DFT results

1. amorphous InGaZnO4 (cooled at 270 K/ps), O atom (bonded to 2 In and 1 Ga at 1.85 to 2.14 Å) (the higher in coupling of 2 such), defect-free, quenched sample 5: LAK on r²SCAN geometries (remark: such values missed their lab check; a learned potential made the glass) C_Q(¹⁷O) 4.94 MHz